Computed values

formula & space group & system & theory & remark & highest zone-center phonon frequency [cm⁻¹] \\
\hline
tetragonal Ga$_2$AgLiTe$_4$ & I$\bar{4}$ & +2.4% [110] uniaxial strain & DFT-HSE06 & without LO-TO splitting & 303 \\
tetragonal GaIn$_3$As$_4$ & P$\bar{4}$m2 & cell parameters taken from In$_3$GaSb$_4$ & DFT (LDA) & without LO-TO splitting & 194 \\
orthorhombic CuIrHf & Cmcm & -1.5% (010) biaxial strain & DFT-r2SCAN & without LO-TO splitting & 249 \\
orthorhombic Sn$_2$GeSi & Pmm2 & - & SevenNet-0 (machine-learned potential) & doubtful: it relaxed to a cell whose proportions differ from the given one's by over 8%; without LO-TO splitting & 340 \\
monoclinic NbTaCd$_4$N$_6$ & C2 & - & DFT-r2SCAN & without LO-TO splitting & 776 \\
hexagonal Ga$_2$FeSi & P6$_3$/mmc & - & DFT-HSE06 & without LO-TO splitting & 378 \\
SrTiF6 & R-3m & -1.5% biaxial strain in the (0001) plane & DFT-PBEsol & without LO-TO splitting & 628 \\
tetragonal ScSr$_2$O$_3$Cl & P4/nmm & - & r²SCAN+D3(BJ)-ATM & without LO-TO splitting & 664 \\
monoclinic Pb$_2$SrTl$_2$Se$_4$ & C2/m & cell parameters taken from Cs$_2$SrPb$_2$Se$_4$ & DFT-r2SCAN & without LO-TO splitting & 165 \\
monoclinic AgSc$_2$F$_8$ & C2/m & - & DFT-HSE06 & without LO-TO splitting & 532 \\
tetragonal Nb$_2$Ge$_3$ & I4/mmm & - & DFT-PBEsol & without LO-TO splitting & 220 \\
tetragonal GaAuSe$_2$ & P4$_2$/m & - & PET-OMAD-S (machine-learned potential) & without LO-TO splitting & 273 \\
trigonal CoLaPoO$_6$ & P312 & - & DFT-r2SCAN & without LO-TO splitting & 658 \\
trigonal Ba$_3$P$_2$O$_2$Se$_6$ & P$\bar{3}$m1 & +0.75% (0001) biaxial strain & DFT-r2SCAN & without LO-TO splitting & 1084 \\
tetragonal GaHg$_2$CuS$_4$ & I$\bar{4}$ & - & DFT-PBEsol & without LO-TO splitting & 338 \\
MoS3 & Imma & -1% biaxial strain in the (001) plane & DFT-HSE06 & without LO-TO splitting & 476 \\